Li2RaSiS4(100) slab [I-42m, No. 121], 16.5 Å film by GGA-PBEsol → ionization potential (IP) 5.91 eV
BiSbSTe2 [Cm, No. 8], two-dimensional crystal, 1 layer by optB88-vdW (remark: doubtful: it includes the strain energy of another functional's geometry) → enthalpy of formation -0.16 eV/atom
Sc3Ru2NiSn3, (10-10)-oriented film, about 13 Å thick (on the ordered crystal's own axes), with Lu for the outermost Sc by HSE → work function 3.73 eV
Ag2Te3(010) slab [Immm, No. 71], 13.0 Å film by r2SCAN+D3(BJ) (remark: doubtful) → density of electronic states g(E) within roughly 0.2 eV on either side of the Fermi level 0.275 states/eV per atom